r2SCAN ΔSCF on r2SCAN+rVV10 geometries run on clean Si(100)-p(2×2) with buckled dimers, surface Si atom (bonded to H and 3 Si, and to Al of the adsorbate; 0.6 Å below the adsorbate-free surface's top heavy atom) beside reacted AlHMe2 (split into CH4Al (on Si) and CH3 (on Si)), coverage 0.85 per nm² (remark: its lab check passed, but had no case like this; other products may be lower) finished: Si 2p3/2 core-level binding energy (CLBE, from the surface's pre-adsorption vacuum level, aligned to one measured peak) = 104.59 eV, XPS chemical shift of Si 2p3/2 from the substrate component = 0.34 eV, ΔBE_initial(Si 2p3/2) vs. substrate peak = 0.21 eV, relaxation contribution to the Si 2p3/2 chemical shift with respect to the substrate peak = 0.13 eV